Simulation summary

formula	symmetry	functional	calculated bandgap energy [eV]
CaZn2P2	P-3m1	DD-RSH-CAM with spin-orbit coupling	1.6